Compound  Symmetry  System  experiment  Functional  Remark  Result
orthorhombic ordered CdSe0.2S0.8  No. 36  temperature: 300, mass of: Se, mass: 32.1  -  Boltzmann equation in r2SCAN, with Se's mass set to 32.1  -  average lattice thermal conductivity at room temperature (BTE, r2SCAN) with the atomic mass of one element changed 8.52 W/mK; r2SCAN Boltzmann-transport lattice thermal conductivity κ_l along the best-conducting direction at room temperature after mass substitution on one element 9.73 W/mK; smallest principal component of the lattice thermal conductivity tensor at room temperature from the Boltzmann transport equation with r²SCAN and a modified mass for one element 7.72 W/mK; ratio of κ_ph along the most conductive direction to that along the least conductive at room temperature with one element assigned a different mass (Boltzmann transport, r²SCAN meta-GGA) 1.26; mean phonon thermal conductivity of the isotopically pure crystal at room temperature from the Boltzmann transport equation in r2SCAN, with the mass of one element altered 8.78 W/mK; average phonon linewidth-to-frequency ratio at room temperature from the r2SCAN Boltzmann transport equation with the mass of one element modified 0.85 %
Cu2GaAlSeS3  P1  -  -  Boltzmann equation in r2SCAN  -  fraction of the phonon thermal conductivity carried by interband tunneling at room temperature (r2SCAN BTE) 1.46 %; highest-to-lowest directional ratio of lattice thermal conductivity κ_l at room temperature obtained by solving the BTE with r2SCAN force constants 1.11; 300 K lattice thermal conductivity (LTC) in the lowest-κ direction from r2SCAN Boltzmann transport calculations 6.88 W/mK; mean relative phonon linewidth at room temperature (BTE, r2SCAN) 2.76 %; mean κ_lat at room temperature obtained by solving the phonon Boltzmann equation with r2SCAN force constants 7.25 W/mK
monoclinic calcium metasilicate (CaSiO3)  No. 14  -  -  r2SCAN  -  largest eigenvalue of κ_lat (r2SCAN, phonon BTE, T = 300 K) 2.29 W/mK
(10-4) alpha-Bi4P6Se18 surface  -  -  -  r2SCAN+rVV10  -  surface energy per unit area 0.29 J m-2
tetragonal Zn8Ni4Li  No. 139  -  -  r2SCAN  -  orientationally averaged coefficient of linear thermal expansion α_L at room temperature from fully quasiharmonic r²SCAN calculations 15.5 10⁻⁶/K; absolute ratio of negative- to positive-Grüneisen mode contributions to thermal expansion at room temperature, calculated with r²SCAN 1 %
Hf5BN4  I4/m  -  -  r2SCAN  -  average volume per atom 12.0 Å3/atom
rhombohedral Ca2PCl  No. 166  -  -  Boltzmann equation in r2SCAN+rVV10  -  fraction of the phonon thermal conductivity carried by interband tunneling at room temperature (r2SCAN BTE) 4.38 %; lattice thermal conductivity anisotropy κ_max/κ_min at room temperature (dispersion-corrected r2SCAN) 1.61; lattice thermal conductivity along the least conductive direction at room temperature (dispersion-corrected r2SCAN) 2.00 W/mK; mean relative phonon linewidth at room temperature (dispersion-corrected r2SCAN) 2.8 %; mean κ_lat at room temperature obtained by solving the phonon Boltzmann equation with r2SCAN force constants 2.81 W/mK
Hf2NiGa3  R-3m  (11-20) surface, no spin  -  PBEsol  -  surface energy per unit area 1.84 J m-2
monoclinic palladium selenate (PdSeO4)  No. 15  -  -  r2SCAN+U  -  heat of formation -0.65 eV atom⁻¹
cinnabar-type HgSe  P3221  -  -  r2SCAN+rVV10  -  net spin moment 0.00 Bohr magnetons per atom
Zr2Pd3Cu  P4mm  -  -  r2SCAN  -  net spin moment 0.00 Bohr magnetons per atom
hexagonal zinc sulphide (ZnS)  No. 180  -  ZnS (phase not stated): thermal conductivity = 0.26 W/(cm K) (300 K); ZnS (wurtzite, P63mc): thermal conductivity = 27 W/(m K) (in the basal plane)  r2SCAN+rVV10  -  r2SCAN phonon thermal conductivity in the a direction at room temperature from Boltzmann transport theory 8.09 W/mK; κ_L along b at room temperature (r2SCAN, phonon BTE) 8.09 W/mK; phonon thermal conductivity along the c axis at room temperature from r2SCAN Boltzmann transport calculations 7.35 W/mK; phonon mean free path at which the normalized cumulative κ_L reaches 0.5 (BTE with r2SCAN, T = 300 K) 151.6 nm; isotope-pure κ_ph at room temperature, averaged over directions (BTE, r2SCAN) 8.01 W/mK; four-phonon scattering rate of heat-carrying phonons normalized to their total rate at room temperature (Boltzmann equation, r2SCAN functional) 8.1 %
La2Zn3Al6  P-62m  (10-10) surface  -  r2SCAN  perhaps lowered by a distortion  surface energy per unit area 1.34 J m-2
orthorhombic Al2InN3  No. 36  -  -  r2SCAN  with a line 81% as strong at 440 cm⁻¹  frequency of the most intense Raman mode above 50 cm⁻¹ 556 1/cm
orthorhombic SZO (SrZrO3)  No. 62  -  -  r2SCAN with independent particles and HSE06's gap, where absorption reaches 1 per μm  by direct transitions alone, 0.18 eV above the indirect gap  absorption onset (α = 1 μm⁻¹) 5.51 eV
(310) orthorhombic Zn2Cu6Ge surface  No. 63  -  -  r2SCAN  -  surface energy per unit area 1.19 J m-2